orthorhombic Mo1 Re1 S4 [Pmma, #51], ultrathin sheet, 1-layer-thick film; r2SCAN meta-GGA; density of electronic states g(E) within roughly 0.2 eV on either side of the Fermi level 0.483 states/eV per atom